Crystal & Space group & System & Functional & Remark & Result & experiment \\
\hline
Hf$_{2}$ZrS$_{3}$Se$_{3}$ & - & neutral antisite Zr on the Hf sublattice (ZrHf) (next to 5 S and 1 Se) in a sheet, vs. pure elements, 27 atoms/cell & PBEsol & - & E$_{form}$ 0.06 eV & - \\
rock-salt LaTe & Fm-3m & (001) surface, 16.2 Å film & LDA & doubtful: it includes the strain energy of another functional's geometry & γ$_{surf}$ 0.56 J/m2 & - \\
B20 CoSi & P213 & - & PBE & - & ΔH$_{f}$ -0.60 eV/atom & formation enthalpy = -24 kcal/mol, or -0.52 eV/atom (FeSi type) \\
ordered WS$_{0.25}$Se$_{1.75}$ & P3m1, trigonal & vanadium replacing W (site 1 of 4), 1/12 substitution & PBE+D3(BJ) & - & unit cell dimension a 3.268 Å; c lattice constant 25.21 Å; average bond length at the dopant site (6 nearest neighbors) 2.476 Å; change in average atomic volume -0.593 % & - \\
ordered In$_{0.75}$Al$_{0.25}$P$_{0.75}$Sb$_{0.25}$ & Aem2, orthorhombic & - & PET-MAD-S 1.6 (machine-learned potential) & - & ΔH$_{f}$ -0.37 eV/atom & - \\
Li6Ta2NbO6 & P-31m & - & PBEsol & - & theoretical band-gap energy 0.00 eV & - \\
ordered Ag$_{5}$PS$_{4}$I$_{0.5}$Cl$_{1.5}$ & Cm, monoclinic & - & r2SCAN & - & enthalpy of mixing ΔH$_{mix}$ from the Amm2 end members Ag$_{5}$PS$_{4}$I$_{2}$ and Ag$_{5}$PS$_{4}$Cl$_{2}$ -1.361 meV atom⁻¹ & - \\
C15 HfW$_{2}$ & Fd-3m, cubic & Re replacing W (ReW), 1/16 substitution & LAK & doubtful: it includes the strain energy of another functional's geometry & substitution energy E$_{sub}$ -0.73 eV & - \\
ordered Ta$_{0.5}$Nb$_{0.5}$WO$_{4}$ & Cmm2, orthorhombic & - & LAK & doubtful: it includes the strain energy of another functional's geometry & enthalpy of mixing ΔH$_{mix}$ from the P-421m end members NbWO$_{4}$ and TaWO$_{4}$ -4.255 meV atom⁻¹ & - \\
MnFeP2S6 & C2 & sheet, 1 layer & MACE-MPA-0 (machine-learned potential) & doubtful: it includes the strain energy of another functional's geometry & ΔH$_{f}$ -0.33 eV/atom & - \\
Tl$_{6}$TeO$_{6}$ & R-3, rhombohedral & (0001) face, t$_{film}$ = 11.2 Å & WC & doubtful: it includes the strain energy of another functional's geometry & γ$_{surf}$ 0.29 J/m2 & - \\
Bi4Se4I3Br & Pm & - & r2SCAN & - & ΔH$_{f}$ -0.59 eV/atom & - \\
RhCo$_{2}$ & P-3m1, trigonal & (11-20) face, t$_{film}$ = 5.2 Å & PBE & - & γ$_{surf}$ 2.20 J/m2 & - \\
Ga$_{3}$Al$_{3}$As$_{4}$P$_{2}$ & P1, triclinic & - & PBEsol & - & atomic volume 21.9 Å3/atom & - \\
ThCr2Si2-type BaPd2As2 & I4/mmm & (100) surface, 4.5 Å film & PW91 & doubtful: it includes the strain energy of another functional's geometry & γ$_{surf}$ 0.66 J/m2 & - \\
ordered In$_{0.5}$Ga$_{0.5}$S$_{0.5}$Se$_{0.5}$ & R3m, rhombohedral & neutral vacant S site (VS), vs. pure elements, 28 atoms/cell & PBE+D3 & doubtful: it includes the strain energy of another functional's geometry & E$_{form}$ 3.34 eV & - \\
YSn$_{3}$ & Pm-3m, cubic & (111) face, t$_{film}$ = 10.6 Å & r2SCAN & doubtful & electronic DOS in a window of about ±0.2 eV centered on the Fermi energy 0.553 states/eV per atom & - \\
TiWGe2Si2 & F222 & - & PBEsol & - & ΔH$_{f}$ -0.35 eV/atom & - \\
CrTiHfN$_{3}$ & I4mm, tetragonal & (110) face, t$_{film}$ = 6.5 Å & PBEsol & - & electronic DOS in a window of about ±0.2 eV centered on the Fermi energy 0.278 states/eV per atom; spin polarisation near the Fermi level 5.17 %; maximum local spin moment 2.363 μ_B & - \\
Ni3Al4 & P-1 & neutral Al vacancy (site 1 of 2), 35-atom cell, Al-rich & PET-OMAD-S (machine-learned potential) & - & E$_{form}$ 2.63 eV & - \\
Cd₃SSeTe & Imm2, No. 44 & (010)-oriented surface, 6.6 Å thin film & PBE & - & average nearest-neighbor distance ⟨d$_{NN}$⟩ 2.612 Å; vertical distance between the film's topmost and bottommost nuclei 5.042 Å; shortest interatomic distance 2.519 Å & - \\
Heusler MnNi$_{2}$Ge & Fm-3m, cubic & - & PBEsol & - & net spin moment 0.96 μ_B/atom & - \\
GaAlN2 & P3m1 & (11-20) surface, 7.9 Å film & HSE06@PBE & - & theoretical band-gap energy 3.42 eV & - \\
GeSe & Pnma & neutral Ge vacancy, under +2% of biaxial strain in the (100) plane, 32-atom cell, Se-rich & SCAN & doubtful: it includes the strain energy of another functional's geometry & E$_{form}$ 1.38 eV & - \\
Pd2Co3NiO6 & C2/m & (100) surface, 7.1 Å film & PBE & - & γ$_{surf}$ 1.00 J/m2 & - \\
FeVSi2 & P21 & - & PBE & - & electronic DOS in a window of about ±0.2 eV centered on the Fermi energy 0.821 states/eV per atom & - \\
ZnGe$_{2}$SiTe$_{2}$ & R3m, rhombohedral & nanosheet, 2L & PBE+D3(BJ) & - & cleavage energy E$_{cl}$ 0.67 J/m2 & - \\
FeNiB & Fmmm, orthorhombic & (110) face, t$_{film}$ = 5.3 Å & PBEsol & - & electronic DOS in a window of about ±0.2 eV centered on the Fermi energy 0.723 states/eV per atom; spin polarisation near the Fermi level -41.49 % & - \\
Si5C3 & P-43m & - & r2SCAN+rVV10 & - & atomic volume 12.5 Å3/atom & - \\
HfTa$_{2}$Si$_{6}$ & C222, orthorhombic & (001) face, t$_{film}$ = 6.6 Å & PBE & - & workfunction 4.11 eV & - \\
ordered Zn$_{0.25}$Cd$_{0.75}$Se & I-42m, tetragonal & nanosheet, 5L & rVV10 & - & electron affinity 5.04 eV & - \\
ordered Na$_{2}$NiAl$_{0.5}$Ga$_{0.5}$F$_{7}$ & C2/m, monoclinic & - & optB88-vdW & not the ground state; doubtful & CBM effective mass 4.09 m₀ & - \\